DFT results

With RPBE at r2SCAN's lattice, we obtain for the (N_O + N_O) complex in cubic indium(III) oxide (charge +2, C2 symmetry, local vibrational mode: the only one, mainly a stretch of N-N) (remark: its lab check passed, but had no case like this) a harm. freq. of 1328 cm-1.
With rev-vdW-DF2, we obtain for the band of the skeletal bend at N bonded to two C and Hf (mixed with the skeletal bend at Hf bonded to N and three O; one mode per cell) at the reacting site after the step (O)2Hf(NEtMe)2* + H2O → (O)2Hf(NEtMe)(OH)* + HNEtMe (earlier: Hf(NEtMe)4 binds at O-H and loses NEtMe as HNEtMe, then the grafted group loses NEtMe as HNEtMe to another O-H) on amorphous SiO2 with a surface OH density of 4.1 nm⁻² (1.5 nm² cell) (remark: such values missed their lab check in r2SCAN+rVV10; one small patch, and a learned potential made the glass; the product may have lower forms) a harm. freq. of 432 cm-1.
With PBEsol at r2SCAN's lattice, we obtain for the (Ti_Hf + H_i) complex in ferroelectric orthorhombic hafnia (charge +1, C1 symmetry, local vibrational mode: the highest of 3, mainly a stretch of O-H) (remark: rough, as the stretch pulls hard on its neighbours) a harm. freq. of 3223 cm-1.
Calculations on the (Al_La + H_i) complex in A-type lanthana (charge +1, C1 but nearly Cs symmetry, local vibrational mode: the 4th highest of 7) with r2SCAN (remark: its lab check passed, but had no case like this) yield a harm. freq. of 687 cm-1.
With r2SCAN+rVV10, we obtain for a loss peak (mostly the bend of NH bonded to two Si) in the infrared difference spectrum (after less before, reacting groups only, field normal to the surface, 20 cm-1 line width) of the step N-H* + N-HfCl3* → (N)2HfCl2* + HCl (earlier: HfCl4 binds at N-H and loses Cl as HCl) on β-phase Si3N4 (0001) surface with areal densities of 6.0 NH2/nm² and 6.0 NH/nm² (1.5 nm² cell) (remark: such values missed their lab check in r2SCAN+rVV10; the product may have lower forms) a harm. freq. of 1171 cm-1.
Calculations on the band of the Si-Cl stretch of Cl bonded to Si (the lower in wavenumber of 2 such; one mode per cell) at the reacting site after the step O-Si(SiCl3)Cl2* + H2O → O-Si(SiCl3)Cl(OH)* + HCl (earlier: Si2Cl6 binds at O-H and loses Cl as HCl; SiCl3 = trichlorosilyl) on amorphous InGaZnO4 with a surface OH density of 6.9 nm⁻² (1.2 nm² cell) with PBEsol (remark: such values missed their lab check in r2SCAN+rVV10; one small patch, and a learned potential made the glass; another conformer than in r2SCAN+rVV10; the product may have lower forms) yield a harm. freq. of 443 cm-1.
Calculations on the band of the skeletal bend at N bonded to two C and Hf (mixed with the skeletal bend at Hf bonded to five N; 3 modes per cell) at the reacting site after the step N-H* + Hf(NEtMe)4 → N-Hf(NEtMe)3* + HNEtMe on Si(100)-(2×1):H,NH2 (one of each per dimer, NH2 at the same end of every dimer in a row) (1.2 nm² cell) with rev-vdW-DF2 (remark: the product may have lower forms) yield a harmonic freq. (intensity-weighted avg.) of 416 cm-1.
Calculations on the (C_Al + La_Al) complex in α-aluminum oxide [R-3c] (charge +2, C1 symmetry, local vibrational mode: the 3rd highest of 3, mostly of atoms other than the defect's C) with PBEsol at r2SCAN's lattice (remark: its lab check passed, but had no case like this) yield a harm. freq. of 1046 cm-1.